Relaxed structures from a DFT study of Si at the Σ27 (115)[1-10] symmetric tilt grain boundary in fcc Cu

They can include metastable forms and reference structures, such as a clean host or a free molecule. Learned potentials proposed many of the starting structures, and made any amorphous part.

A periodic cell (Cu215Si), relaxed in r2SCAN with the first 30 atoms held:
216
Lattice="7.5851 0 0 0 13.1378 0 0 0 24.9664" pbc="T T T"
Cu 0 7.559 0.283
Cu 2.528 7.559 0.283
Cu 5.057 7.559 0.283
Cu 1.264 2.945 0.716
Cu 3.793 2.945 0.716
Cu 6.321 2.945 0.716
Cu 1.264 5.498 1.005
Cu 3.793 5.498 1.005
Cu 6.321 5.498 1.005
Cu 0 10.713 0.956
Cu 2.528 10.713 0.956
Cu 5.057 10.713 0.956
Cu 1.264 12.79 1.396
Cu 3.793 12.79 1.396
Cu 6.321 12.79 1.396
Cu 1.264 6.221 23.57
Cu 3.793 6.221 23.57
Cu 6.321 6.221 23.57
Cu 0 4.144 24.01
Cu 2.528 4.144 24.01
Cu 5.057 4.144 24.01
Cu 1.264 12.067 23.961
Cu 3.793 12.067 23.961
Cu 6.321 12.067 23.961
Cu 1.264 9.514 24.25
Cu 3.793 9.514 24.25
Cu 6.321 9.514 24.25
Cu 0 0.99 24.683
Cu 2.528 0.99 24.683
Cu 5.057 0.99 24.683
Cu 1.263 8.716 2.04
Cu 3.791 8.715 2.041
Cu 6.318 8.717 2.04
Cu 0.002 1.59 2.287
Cu 2.53 1.589 2.288
Cu 5.059 1.589 2.288
Cu 2.526 4.088 2.633
Cu 5.055 4.088 2.634
Cu 7.583 4.088 2.634
Cu 2.523 6.679 3.01
Cu 5.051 6.679 3.011
Cu 7.58 6.679 3.009
Cu 1.262 10.969 3.086
Cu 3.79 10.969 3.086
Cu 6.319 10.969 3.087
Cu 1.262 0.126 3.816
Cu 3.791 0.126 3.816
Cu 6.32 0.126 3.816
Cu 1.26 2.538 4.234
Cu 3.789 2.539 4.234
Cu 6.317 2.539 4.234
Cu 2.523 9.145 4.184
Cu 5.05 9.146 4.185
Cu 7.579 9.143 4.183
Cu 1.257 4.976 4.603
Cu 3.786 4.977 4.603
Cu 6.313 4.976 4.603
Cu 1.253 7.337 5.243
Cu 3.78 7.338 5.245
Cu 6.308 7.338 5.243
Cu 2.523 11.618 5.16
Cu 5.052 11.619 5.16
Cu 7.58 11.619 5.162
Cu 2.519 0.896 5.812
Cu 5.048 0.896 5.812
Cu 7.576 0.897 5.813
Cu 2.516 3.283 6.238
Cu 5.045 3.283 6.238
Cu 7.574 3.283 6.239
Cu 1.253 9.861 6.261
Cu 3.781 9.864 6.267
Cu 6.309 9.86 6.26
Cu 2.514 5.671 6.667
Cu 5.041 5.671 6.668
Cu 7.57 5.672 6.667
Cu 1.253 12.365 7.242
Cu 3.781 12.364 7.239
Cu 6.308 12.365 7.241
Cu 2.509 8.088 7.328
Cu 5.039 8.088 7.329
Cu 7.567 8.088 7.327
Cu 1.249 1.588 7.877
Cu 3.776 1.59 7.873
Cu 6.303 1.589 7.876
Cu 1.245 4.028 8.239
Cu 3.773 4.025 8.243
Cu 6.302 4.029 8.239
Cu 2.507 10.578 8.349
Cu 5.043 10.578 8.348
Cu 7.567 10.575 8.339
Cu 1.242 6.442 8.665
Cu 3.771 6.44 8.666
Cu 6.299 6.443 8.665
Cu 1.239 8.736 9.411
Cu 3.768 8.732 9.408
Cu 6.296 8.736 9.413
Cu 7.563 13.023 9.45
Cu 2.517 13.021 9.47
Cu 5.029 13.02 9.471
Cu 2.507 2.472 9.844
Cu 5.039 2.473 9.842
Cu 7.565 2.478 9.837
Cu 2.502 4.971 10.184
Cu 5.032 4.972 10.184
Cu 7.56 4.974 10.185
Cu 1.23 10.986 10.503
Cu 3.773 10.972 10.488
Cu 6.315 10.983 10.505
Cu 1.246 6.895 11.091
Cu 3.77 6.895 11.092
Cu 6.296 6.895 11.091
Cu 1.238 1.072 11.477
Cu 3.775 1.087 11.486
Cu 6.31 1.069 11.476
Cu 2.507 8.963 11.545
Cu 5.03 8.961 11.549
Cu 7.561 8.939 11.553
Cu 1.239 3.615 11.75
Cu 3.767 3.623 11.754
Cu 6.294 3.616 11.751
Cu 2.508 12.175 12.213
Cu 5.036 12.174 12.213
Si 7.564 12.181 12.21
Cu 2.508 5.564 12.772
Cu 5.037 5.565 12.772
Cu 7.565 5.562 12.771
Cu 1.236 10.216 13.18
Cu 3.766 10.204 13.19
Cu 6.3 10.213 13.182
Cu 2.503 2.471 13.457
Cu 5.032 2.472 13.458
Cu 7.56 2.493 13.468
Cu 1.248 7.636 13.496
Cu 3.776 7.632 13.499
Cu 6.305 7.635 13.497
Cu 1.237 0.381 13.871
Cu 3.772 0.385 13.884
Cu 6.307 0.381 13.872
Cu 1.246 4.46 14.555
Cu 3.774 4.455 14.552
Cu 6.301 4.461 14.556
Cu 2.513 11.566 14.775
Cu 5.026 11.566 14.775
Cu 7.563 11.566 14.764
Cu 2.508 9.074 15.108
Cu 5.042 9.073 15.107
Cu 7.567 9.07 15.108
Cu 2.513 6.49 15.502
Cu 5.042 6.491 15.502
Cu 7.57 6.492 15.505
Cu 1.242 2.183 15.579
Cu 3.771 2.186 15.584
Cu 6.298 2.184 15.58
Cu 1.239 13.028 16.298
Cu 3.768 13.028 16.304
Cu 6.298 13.028 16.297
Cu 2.513 4.008 16.68
Cu 5.043 4.008 16.68
Cu 7.571 4.007 16.681
Cu 1.246 10.619 16.714
Cu 3.775 10.615 16.724
Cu 6.303 10.619 16.714
Cu 1.252 8.186 17.086
Cu 3.781 8.185 17.082
Cu 6.309 8.185 17.086
Cu 2.508 1.525 17.658
Cu 5.039 1.525 17.658
Cu 7.566 1.525 17.658
Cu 1.256 5.823 17.723
Cu 3.784 5.823 17.721
Cu 6.313 5.823 17.723
Cu 7.569 12.25 18.298
Cu 2.511 12.25 18.299
Cu 5.041 12.25 18.299
Cu 1.254 3.289 18.741
Cu 3.782 3.288 18.741
Cu 6.311 3.289 18.741
Cu 2.516 9.867 18.725
Cu 5.048 9.866 18.724
Cu 7.575 9.865 18.721
Cu 2.526 7.482 19.15
Cu 5.053 7.482 19.149
Cu 7.582 7.48 19.151
Cu 1.251 0.768 19.736
Cu 3.78 0.769 19.736
Cu 6.308 0.767 19.736
Cu 2.526 5.065 19.799
Cu 5.055 5.065 19.799
Cu 7.583 5.064 19.8
Cu 1.255 11.548 20.364
Cu 3.784 11.549 20.364
Cu 6.312 11.547 20.363
Cu 1.261 9.112 20.729
Cu 3.79 9.113 20.728
Cu 6.319 9.112 20.729
Cu 2.523 2.572 20.8
Cu 5.052 2.572 20.8
Cu 7.58 2.572 20.801
Cu 1.27 6.702 21.147
Cu 3.798 6.702 21.146
Cu 6.326 6.702 21.147
Cu 1.264 4.407 21.877
Cu 3.792 4.407 21.876
Cu 6.32 4.407 21.877
Cu 2.522 0.108 21.966
Cu 5.05 0.108 21.966
Cu 7.578 0.108 21.965
Cu 2.525 10.657 22.332
Cu 5.054 10.656 22.332
Cu 7.582 10.656 22.332
Cu 0.004 8.16 22.678
Cu 2.533 8.16 22.677
Cu 5.061 8.16 22.677
Cu 1.262 2.15 22.934
Cu 3.791 2.149 22.933
Cu 6.319 2.15 22.934

A slab (Cu215Si), relaxed in r2SCAN with the first 30 atoms held:
216
Lattice="7.5851 0 0 0 13.1378 0 0 0 37.52" pbc="T T F"
Cu 1.266 6.223 17.369
Cu 3.794 6.223 17.369
Cu 6.323 6.223 17.369
Cu 1.266 12.188 17.697
Cu 3.794 12.188 17.697
Cu 6.323 12.188 17.697
Cu 0.002 4.132 17.846
Cu 2.53 4.132 17.846
Cu 5.058 4.132 17.846
Cu 1.266 9.626 17.923
Cu 3.794 9.626 17.923
Cu 6.323 9.626 17.923
Cu 0.002 1.092 18.563
Cu 2.53 1.092 18.563
Cu 5.058 1.092 18.563
Cu 0.002 7.661 18.952
Cu 2.53 7.661 18.952
Cu 5.058 7.661 18.952
Cu 1.266 3.057 19.593
Cu 3.794 3.057 19.593
Cu 6.323 3.057 19.593
Cu 0.002 10.701 19.669
Cu 2.53 10.701 19.669
Cu 5.058 10.701 19.669
Cu 1.266 5.619 19.819
Cu 3.794 5.619 19.819
Cu 6.323 5.619 19.819
Cu 1.266 12.792 20.146
Cu 3.794 12.792 20.146
Cu 6.323 12.792 20.146
Cu 2.512 5.337 6.495
Cu 5.04 5.337 6.495
Cu 7.568 5.337 6.495
Cu 1.251 9.745 7.045
Cu 3.779 9.746 7.046
Cu 6.308 9.745 7.045
Cu 2.514 2.808 7.16
Cu 5.043 2.808 7.16
Cu 7.571 2.807 7.16
Cu 1.254 0.559 7.466
Cu 3.783 0.559 7.465
Cu 6.311 0.559 7.466
Cu 1.249 7.22 7.537
Cu 3.777 7.22 7.537
Cu 6.306 7.221 7.536
Cu 2.514 11.552 8.201
Cu 5.043 11.552 8.201
Cu 7.571 11.552 8.201
Cu 1.248 4.644 8.418
Cu 3.777 4.644 8.418
Cu 6.305 4.644 8.418
Cu 2.516 8.923 8.934
Cu 5.045 8.923 8.934
Cu 7.573 8.923 8.933
Cu 1.248 2.262 9.214
Cu 3.776 2.262 9.214
Cu 6.305 2.262 9.214
Cu 2.515 6.475 9.624
Cu 5.043 6.475 9.624
Cu 7.571 6.475 9.623
Cu 1.25 13.013 9.818
Cu 3.779 13.014 9.817
Cu 6.307 13.013 9.819
Cu 1.255 10.634 10.334
Cu 3.784 10.634 10.333
Cu 6.313 10.634 10.334
Cu 2.515 4.002 10.491
Cu 5.043 4.002 10.491
Cu 7.572 4.001 10.491
Cu 1.255 8.225 10.973
Cu 3.784 8.225 10.973
Cu 6.312 8.225 10.973
Cu 2.517 1.518 11.254
Cu 5.045 1.517 11.254
Cu 7.574 1.518 11.254
Cu 1.257 5.776 11.68
Cu 3.786 5.776 11.68
Cu 6.314 5.776 11.68
Cu 2.521 12.275 11.888
Cu 5.049 12.275 11.888
Cu 7.578 12.275 11.889
Cu 2.526 9.915 12.442
Cu 5.054 9.915 12.442
Cu 7.582 9.915 12.444
Cu 1.259 3.223 12.522
Cu 3.787 3.223 12.522
Cu 6.315 3.223 12.522
Cu 2.526 7.497 12.996
Cu 5.055 7.497 12.996
Cu 7.583 7.497 12.997
Cu 1.257 0.789 13.368
Cu 3.785 0.789 13.369
Cu 6.314 0.789 13.368
Cu 0 4.986 13.67
Cu 2.528 4.986 13.67
Cu 5.056 4.986 13.67
Cu 1.263 11.583 14.013
Cu 3.791 11.583 14.013
Cu 6.319 11.584 14.013
Cu 1.267 9.149 14.483
Cu 3.795 9.149 14.482
Cu 6.322 9.149 14.483
Cu 2.526 2.527 14.6
Cu 5.054 2.527 14.6
Cu 7.583 2.527 14.599
Cu 1.268 6.678 14.953
Cu 3.797 6.679 14.953
Cu 6.325 6.678 14.953
Cu 2.523 0.131 15.627
Cu 5.052 0.131 15.627
Cu 7.58 0.13 15.627
Cu 1.265 4.364 15.723
Cu 3.794 4.364 15.723
Cu 6.321 4.364 15.724
Cu 0.001 10.745 16.029
Cu 2.529 10.746 16.032
Cu 5.058 10.746 16.032
Cu 0.006 8.187 16.424
Cu 2.534 8.187 16.426
Cu 5.062 8.187 16.426
Cu 1.263 2.101 16.736
Cu 3.791 2.101 16.737
Cu 6.32 2.1 16.736
Cu 1.262 8.669 20.778
Cu 3.791 8.67 20.778
Cu 6.321 8.669 20.778
Cu 0.006 1.617 21.09
Cu 2.533 1.619 21.091
Cu 5.063 1.619 21.091
Cu 0.001 4.176 21.487
Cu 2.529 4.177 21.485
Cu 5.058 4.178 21.485
Cu 1.268 10.935 21.792
Cu 3.794 10.935 21.794
Cu 6.321 10.935 21.792
Cu 2.525 6.697 21.89
Cu 5.052 6.698 21.889
Cu 7.581 6.699 21.889
Cu 1.27 0.11 22.564
Cu 3.798 0.11 22.56
Cu 6.325 0.11 22.564
Cu 2.526 9.095 22.911
Cu 5.056 9.095 22.911
Cu 7.583 9.097 22.915
Cu 1.266 2.58 23.035
Cu 3.794 2.579 23.033
Cu 6.323 2.579 23.035
Cu 1.262 5.014 23.505
Cu 3.79 5.009 23.507
Cu 6.318 5.013 23.505
Cu 0.001 11.557 23.847
Cu 2.53 11.559 23.853
Cu 5.056 11.559 23.853
Cu 1.258 7.358 24.145
Cu 3.786 7.355 24.14
Cu 6.313 7.357 24.144
Cu 2.528 0.928 24.52
Cu 5.054 0.928 24.52
Cu 7.584 0.929 24.52
Cu 1.263 9.79 24.988
Cu 3.788 9.787 24.982
Cu 6.314 9.789 24.987
Cu 2.524 3.344 25.077
Cu 5.054 3.344 25.076
Cu 7.581 3.347 25.076
Cu 2.521 5.707 25.628
Cu 5.049 5.708 25.628
Cu 7.577 5.706 25.628
Cu 1.258 12.348 25.845
Cu 6.317 12.348 25.845
Cu 3.787 12.35 25.847
Cu 2.519 8.088 26.26
Cu 5.045 8.089 26.261
Cu 7.574 8.085 26.257
Cu 1.255 1.656 26.546
Cu 3.784 1.659 26.544
Cu 6.314 1.657 26.546
Cu 2.525 10.57 27.019
Cu 5.038 10.571 27.019
Cu 7.574 10.557 27.002
Cu 1.257 4.067 27.183
Cu 3.782 4.067 27.188
Cu 6.309 4.069 27.184
Cu 1.251 6.445 27.698
Cu 3.777 6.449 27.697
Cu 6.304 6.446 27.698
Cu 2.516 13.051 27.903
Cu 5.043 13.051 27.902
Cu 7.572 13.053 27.91
Cu 1.248 8.829 28.301
Cu 3.779 8.84 28.298
Cu 6.309 8.83 28.3
Cu 2.516 2.35 28.588
Cu 5.044 2.35 28.588
Cu 7.572 2.37 28.582
Cu 1.247 11.212 29.061
Cu 3.777 11.227 29.124
Cu 6.306 11.213 29.062
Cu 2.516 4.991 29.319
Cu 5.041 4.988 29.317
Cu 7.572 4.995 29.316
Cu 3.776 0.625 29.99
Cu 1.243 0.679 30.013
Cu 6.31 0.679 30.013
Cu 3.789 7.127 30.048
Cu 1.251 7.146 30.052
Cu 6.324 7.148 30.052
Cu 2.523 9.365 30.352
Cu 5.032 9.367 30.352
Cu 7.571 9.454 30.373
Cu 1.251 3.196 30.471
Cu 3.78 3.166 30.47
Cu 6.307 3.195 30.47
Cu 2.452 11.888 31.042
Cu 5.101 11.889 31.042
Si 7.57 11.983 30.961

A slab (Cu215Si), relaxed in r2SCAN with the first 30 atoms held:
216
Lattice="7.5851 0 0 0 13.1378 0 0 0 37.52" pbc="T T F"
Cu 1.266 6.223 17.369
Cu 3.794 6.223 17.369
Cu 6.323 6.223 17.369
Cu 1.266 12.188 17.697
Cu 3.794 12.188 17.697
Cu 6.323 12.188 17.697
Cu 0.002 4.132 17.846
Cu 2.53 4.132 17.846
Cu 5.058 4.132 17.846
Cu 1.266 9.626 17.923
Cu 3.794 9.626 17.923
Cu 6.323 9.626 17.923
Cu 0.002 1.092 18.563
Cu 2.53 1.092 18.563
Cu 5.058 1.092 18.563
Cu 0.002 7.661 18.952
Cu 2.53 7.661 18.952
Cu 5.058 7.661 18.952
Cu 1.266 3.057 19.593
Cu 3.794 3.057 19.593
Cu 6.323 3.057 19.593
Cu 0.002 10.701 19.669
Cu 2.53 10.701 19.669
Cu 5.058 10.701 19.669
Cu 1.266 5.619 19.819
Cu 3.794 5.619 19.819
Cu 6.323 5.619 19.819
Cu 1.266 12.792 20.146
Cu 3.794 12.792 20.146
Cu 6.323 12.792 20.146
Cu 2.512 5.334 6.494
Cu 5.041 5.335 6.494
Cu 7.569 5.334 6.494
Cu 1.251 9.743 7.045
Cu 3.78 9.744 7.046
Cu 6.308 9.743 7.046
Cu 2.515 2.806 7.161
Cu 5.043 2.806 7.16
Cu 7.572 2.807 7.161
Cu 1.256 0.558 7.466
Cu 3.784 0.558 7.465
Cu 6.312 0.558 7.466
Cu 1.25 7.218 7.537
Cu 3.778 7.218 7.537
Cu 6.306 7.218 7.537
Cu 2.515 11.551 8.201
Cu 5.043 11.551 8.201
Cu 7.572 11.55 8.201
Cu 1.249 4.644 8.418
Cu 3.777 4.643 8.418
Cu 6.306 4.643 8.418
Cu 2.516 8.922 8.933
Cu 5.045 8.921 8.934
Cu 7.573 8.922 8.933
Cu 1.249 2.261 9.216
Cu 3.777 2.261 9.215
Cu 6.305 2.261 9.215
Cu 2.515 6.474 9.624
Cu 5.044 6.474 9.624
Cu 7.572 6.474 9.624
Cu 1.25 13.013 9.818
Cu 3.779 13.013 9.817
Cu 6.307 13.013 9.817
Cu 1.256 10.633 10.334
Cu 3.785 10.633 10.333
Cu 6.313 10.633 10.333
Cu 2.516 4.001 10.491
Cu 5.044 4 10.491
Cu 7.573 4.001 10.491
Cu 1.256 8.224 10.973
Cu 3.784 8.224 10.973
Cu 6.312 8.224 10.973
Cu 2.518 1.517 11.254
Cu 5.046 1.517 11.254
Cu 7.574 1.517 11.254
Cu 1.258 5.775 11.681
Cu 3.786 5.775 11.68
Cu 6.314 5.775 11.68
Cu 2.522 12.274 11.888
Cu 5.05 12.274 11.887
Cu 7.578 12.274 11.888
Cu 2.527 9.914 12.443
Cu 5.055 9.914 12.442
Cu 7.583 9.915 12.442
Cu 1.259 3.222 12.521
Cu 3.788 3.222 12.522
Cu 6.316 3.222 12.522
Cu 2.527 7.495 12.996
Cu 5.056 7.496 12.996
Cu 7.584 7.495 12.996
Cu 1.257 0.789 13.368
Cu 3.786 0.788 13.37
Cu 6.314 0.788 13.37
Cu 0 4.985 13.67
Cu 2.529 4.985 13.67
Cu 5.057 4.985 13.67
Cu 1.263 11.583 14.012
Cu 3.792 11.583 14.013
Cu 6.319 11.583 14.013
Cu 1.267 9.148 14.481
Cu 3.795 9.148 14.482
Cu 6.324 9.148 14.482
Cu 2.526 2.527 14.599
Cu 5.055 2.527 14.598
Cu 7.583 2.527 14.599
Cu 1.269 6.678 14.953
Cu 3.798 6.678 14.953
Cu 6.326 6.678 14.953
Cu 2.523 0.13 15.627
Cu 5.052 0.13 15.63
Cu 7.581 0.13 15.626
Cu 1.265 4.364 15.723
Cu 3.793 4.364 15.724
Cu 6.321 4.364 15.724
Cu 0.001 10.745 16.03
Cu 2.529 10.745 16.03
Cu 5.058 10.745 16.03
Cu 0.006 8.187 16.424
Cu 2.534 8.187 16.424
Cu 5.063 8.187 16.425
Cu 1.263 2.101 16.737
Cu 3.791 2.1 16.735
Cu 6.32 2.1 16.735
Cu 1.262 8.666 20.78
Cu 3.791 8.668 20.778
Cu 6.319 8.668 20.778
Cu 0.007 1.619 21.091
Cu 2.535 1.619 21.09
Cu 5.063 1.621 21.096
Cu 0 4.176 21.487
Cu 2.53 4.177 21.486
Cu 5.057 4.176 21.487
Cu 1.266 10.929 21.79
Cu 3.795 10.928 21.791
Cu 6.321 10.928 21.79
Cu 2.523 6.698 21.891
Cu 5.05 6.697 21.892
Cu 7.578 6.698 21.891
Cu 1.269 0.108 22.561
Cu 3.796 0.105 22.558
Cu 6.327 0.106 22.557
Cu 2.526 9.092 22.916
Cu 5.054 9.09 22.918
Cu 7.581 9.092 22.916
Cu 1.267 2.581 23.034
Cu 3.793 2.58 23.041
Cu 6.326 2.581 23.04
Cu 1.261 5.014 23.504
Cu 3.789 5.013 23.508
Cu 6.318 5.013 23.508
Cu 0 11.55 23.842
Cu 2.528 11.551 23.843
Cu 5.057 11.551 23.841
Cu 1.254 7.356 24.151
Cu 3.783 7.354 24.153
Cu 6.313 7.354 24.153
Cu 2.53 0.925 24.514
Cu 5.056 0.923 24.507
Cu 7.582 0.926 24.513
Cu 1.259 9.788 24.993
Cu 3.788 9.789 24.993
Cu 6.316 9.789 24.993
Cu 0 3.347 25.081
Cu 2.522 3.347 25.082
Cu 5.054 3.348 25.078
Cu 2.518 5.704 25.637
Cu 5.049 5.708 25.634
Cu 7.58 5.704 25.637
Cu 1.259 12.341 25.83
Cu 3.787 12.345 25.829
Cu 6.316 12.345 25.83
Cu 2.518 8.085 26.265
Cu 5.045 8.088 26.27
Cu 7.573 8.086 26.265
Cu 1.256 1.646 26.521
Cu 3.792 1.657 26.533
Cu 6.305 1.657 26.533
Cu 2.518 10.571 27.023
Cu 5.046 10.574 27.024
Cu 7.572 10.573 27.023
Cu 1.254 4.067 27.202
Cu 3.784 4.067 27.188
Cu 6.309 4.068 27.187
Cu 3.778 6.441 27.711
Cu 6.305 6.441 27.712
Cu 1.249 6.455 27.705
Cu 2.513 13.04 27.89
Cu 7.574 13.041 27.89
Cu 5.044 13.051 27.877
Cu 1.252 8.844 28.299
Cu 3.78 8.835 28.301
Cu 6.31 8.834 28.302
Cu 2.518 2.337 28.546
Cu 7.57 2.337 28.546
Cu 5.044 2.368 28.601
Cu 1.249 11.224 29.096
Cu 3.778 11.219 29.097
Cu 6.304 11.219 29.096
Cu 2.511 4.995 29.345
Cu 5.042 4.95 29.328
Cu 7.576 4.997 29.346
Cu 3.794 0.626 29.965
Cu 6.29 0.627 29.965
Cu 1.249 0.719 30.021
Cu 3.793 7.135 30.051
Cu 6.306 7.135 30.053
Cu 1.257 7.157 30.052
Si 1.251 3.215 30.39
Cu 2.519 9.387 30.355
Cu 5.046 9.381 30.356
Cu 7.571 9.385 30.355
Cu 3.722 3.143 30.493
Cu 6.365 3.143 30.492
Cu 2.506 11.921 31.015
Cu 5.041 11.886 31.033
Cu 7.575 11.919 31.016

A slab (Cu215Si), relaxed in r2SCAN with the first 30 atoms held:
216
Lattice="7.5851 0 0 0 13.1378 0 0 0 37.52" pbc="T T F"
Cu 1.266 6.223 17.369
Cu 3.794 6.223 17.369
Cu 6.323 6.223 17.369
Cu 1.266 12.188 17.697
Cu 3.794 12.188 17.697
Cu 6.323 12.188 17.697
Cu 0.002 4.132 17.846
Cu 2.53 4.132 17.846
Cu 5.058 4.132 17.846
Cu 1.266 9.626 17.923
Cu 3.794 9.626 17.923
Cu 6.323 9.626 17.923
Cu 0.002 1.092 18.563
Cu 2.53 1.092 18.563
Cu 5.058 1.092 18.563
Cu 0.002 7.661 18.952
Cu 2.53 7.661 18.952
Cu 5.058 7.661 18.952
Cu 1.266 3.057 19.593
Cu 3.794 3.057 19.593
Cu 6.323 3.057 19.593
Cu 0.002 10.701 19.669
Cu 2.53 10.701 19.669
Cu 5.058 10.701 19.669
Cu 1.266 5.619 19.819
Cu 3.794 5.619 19.819
Cu 6.323 5.619 19.819
Cu 1.266 12.792 20.146
Cu 3.794 12.792 20.146
Cu 6.323 12.792 20.146
Cu 2.511 5.335 6.493
Cu 5.04 5.336 6.494
Cu 7.568 5.335 6.493
Cu 1.25 9.743 7.047
Cu 3.779 9.743 7.047
Cu 6.307 9.744 7.046
Cu 2.514 2.807 7.159
Cu 5.042 2.807 7.159
Cu 7.571 2.807 7.16
Cu 1.254 0.559 7.465
Cu 3.783 0.559 7.465
Cu 6.311 0.559 7.465
Cu 1.249 7.218 7.537
Cu 3.777 7.219 7.537
Cu 6.306 7.219 7.536
Cu 2.514 11.551 8.2
Cu 5.042 11.551 8.201
Cu 7.571 11.551 8.2
Cu 1.248 4.644 8.417
Cu 3.776 4.644 8.417
Cu 6.305 4.644 8.417
Cu 2.516 8.921 8.935
Cu 5.044 8.921 8.934
Cu 7.572 8.921 8.934
Cu 1.248 2.262 9.214
Cu 3.776 2.262 9.214
Cu 6.304 2.262 9.214
Cu 2.515 6.474 9.624
Cu 5.043 6.474 9.623
Cu 7.572 6.474 9.624
Cu 1.25 13.013 9.817
Cu 3.778 13.013 9.817
Cu 6.306 13.013 9.817
Cu 1.256 10.633 10.332
Cu 3.784 10.633 10.333
Cu 6.312 10.633 10.333
Cu 2.515 4.001 10.489
Cu 5.043 4.001 10.49
Cu 7.572 4.001 10.489
Cu 1.255 8.224 10.974
Cu 3.784 8.224 10.974
Cu 6.311 8.224 10.974
Cu 2.517 1.517 11.253
Cu 5.045 1.517 11.253
Cu 7.573 1.517 11.253
Cu 1.257 5.775 11.681
Cu 3.786 5.775 11.68
Cu 6.314 5.775 11.68
Cu 2.521 12.274 11.887
Cu 5.049 12.274 11.887
Cu 7.577 12.274 11.887
Cu 2.525 9.914 12.441
Cu 5.054 9.914 12.442
Cu 7.582 9.914 12.441
Cu 1.258 3.223 12.52
Cu 3.786 3.222 12.521
Cu 6.315 3.222 12.521
Cu 2.527 7.495 12.996
Cu 5.055 7.495 12.997
Cu 7.583 7.495 12.996
Cu 1.256 0.788 13.367
Cu 3.784 0.789 13.367
Cu 6.313 0.789 13.368
Cu 2.528 4.985 13.67
Cu 5.056 4.985 13.67
Cu 7.584 4.985 13.67
Cu 1.263 11.583 14.01
Cu 3.791 11.583 14.011
Cu 6.319 11.583 14.011
Cu 1.267 9.148 14.481
Cu 3.795 9.148 14.481
Cu 6.324 9.148 14.481
Cu 2.525 2.526 14.598
Cu 5.054 2.526 14.598
Cu 7.583 2.526 14.598
Cu 1.268 6.678 14.953
Cu 3.797 6.678 14.954
Cu 6.325 6.678 14.954
Cu 2.524 0.13 15.626
Cu 5.052 0.129 15.625
Cu 7.581 0.13 15.626
Cu 1.265 4.364 15.723
Cu 3.793 4.363 15.724
Cu 6.321 4.363 15.724
Cu 0.001 10.746 16.029
Cu 2.529 10.745 16.029
Cu 5.058 10.745 16.03
Cu 0.006 8.187 16.424
Cu 2.534 8.187 16.424
Cu 5.063 8.188 16.423
Cu 1.263 2.1 16.736
Cu 3.791 2.1 16.735
Cu 6.319 2.1 16.736
Cu 1.263 8.671 20.776
Cu 3.79 8.671 20.778
Cu 6.32 8.671 20.778
Cu 0.006 1.619 21.092
Cu 2.535 1.618 21.091
Cu 5.063 1.619 21.093
Cu 0 4.175 21.485
Cu 2.53 4.176 21.485
Cu 5.057 4.175 21.484
Cu 1.265 10.934 21.791
Cu 3.794 10.934 21.793
Cu 6.322 10.934 21.793
Cu 2.522 6.698 21.888
Cu 5.051 6.698 21.878
Cu 7.58 6.697 21.888
Cu 1.269 0.111 22.562
Cu 3.797 0.111 22.564
Cu 6.325 0.11 22.564
Cu 2.524 9.095 22.914
Cu 5.054 9.095 22.915
Cu 7.583 9.095 22.914
Cu 1.266 2.579 23.037
Cu 3.794 2.58 23.039
Cu 6.324 2.581 23.039
Cu 1.261 5.011 23.501
Cu 3.792 5.01 23.503
Cu 6.317 5.01 23.501
Cu 0 11.556 23.846
Cu 2.527 11.556 23.846
Cu 5.056 11.556 23.846
Cu 1.255 7.354 24.145
Cu 3.785 7.351 24.135
Cu 6.312 7.351 24.135
Cu 0 0.928 24.522
Cu 2.526 0.931 24.523
Cu 5.055 0.932 24.521
Cu 1.259 9.792 24.994
Cu 3.788 9.792 24.986
Cu 6.316 9.792 24.986
Cu 2.526 3.347 25.081
Cu 5.054 3.347 25.084
Cu 7.584 3.345 25.082
Cu 2.518 5.702 25.628
Cu 5.047 5.704 25.63
Cu 7.576 5.703 25.629
Cu 1.259 12.348 25.836
Cu 3.787 12.351 25.833
Cu 6.314 12.353 25.832
Cu 2.525 8.084 26.245
Cu 5.046 8.084 26.246
Cu 7.566 8.085 26.246
Cu 1.256 1.659 26.547
Cu 3.784 1.655 26.549
Cu 6.313 1.657 26.549
Cu 2.522 10.576 27.016
Cu 5.047 10.576 27.015
Cu 7.572 10.576 27.016
Cu 1.253 4.069 27.199
Cu 3.778 4.066 27.201
Cu 6.316 4.064 27.199
Cu 3.787 6.444 27.699
Cu 6.298 6.443 27.699
Cu 1.25 6.455 27.702
Cu 2.516 13.044 27.893
Cu 5.044 13.032 27.898
Cu 7.572 13.042 27.893
Cu 1.253 8.826 28.265
Cu 3.791 8.827 28.285
Cu 6.296 8.827 28.285
Cu 5.045 2.342 28.588
Cu 2.515 2.353 28.593
Cu 7.575 2.354 28.591
Cu 1.248 11.198 29.092
Cu 3.772 11.193 29.098
Cu 6.31 11.192 29.098
Cu 5.045 4.981 29.32
Cu 2.504 5.004 29.362
Cu 7.584 5.004 29.364
Cu 1.248 0.621 29.979
Cu 3.777 0.634 29.983
Cu 6.306 0.632 29.984
Si 1.255 7.139 30.032
Cu 3.748 7.119 30.079
Cu 6.342 7.117 30.079
Cu 7.577 9.33 30.349
Cu 2.505 9.329 30.35
Cu 5.041 9.362 30.352
Cu 1.251 3.136 30.486
Cu 3.782 3.173 30.469
Cu 6.306 3.17 30.471
Cu 2.512 11.869 31.021
Cu 5.04 11.881 31.019
Cu 7.569 11.868 31.02
